Calculated properties

SiO2 on the polar faces of 4H-SiC, C atom (bonded to 4 Si at 1.87 to 1.88 Å; 3.2 Å from the defect's centre; 3.8 Å into the 4H-SiC from the interface at the Si face (0001) of 4H-SiC) at a C vacancy (charge 0; 6.4 Å into the 4H-SiC from the interface at the Si face (0001) of 4H-SiC) in a stack / HSE06 ΔSCF (remark: atoms' shifts narrowly missed their lab check; one small model of the interface) / C 1s core-level shift (CLS) referenced to the same atom in the defect-free cell -0.13 eV